With HSE06, we obtain for BaSrCa2O4 (P4/mmm) (remark: doubtful: it includes the strain energy of another functional's geometry) a ΔE_mix vs. Pm-3m BaSr3O4 and Pm-3m BaCa3O4 of 15.56 meV/atom.

Calculations on BaSr2CaO4 (P4/mmm, #123) with r²SCAN (remark: doubtful: the cell and its end members may not have kept one structure) yield a ΔE_mix vs. Pm-3m BaSr3O4 and Pm-3m BaCa3O4 of 15.55 meV/atom.